Simulation summary

crystal & symmetry & system & functional & remark & change in relaxed work of separation per F atom (bulk-to-surface segregation energy, negative if embrittling) [eV] & relative change in relaxed W$_{sep}$ vs. the pure crystal [%] & relaxed work of separation W$_{sep}$ (both surfaces combined) [J/m²] \\
\hline
TiN & Fm-3m & cleavage through a sheet of F on N sites in the (100) plane, 2.79 F per nm² or 1 per 4 primitive cells of the plane, neutral cell, cut between atomic planes 2.12 Å apart, with Ti and N outermost on both sides & r²SCAN & not checked against measurements & -0.81 & -12.2 & 2.60 \\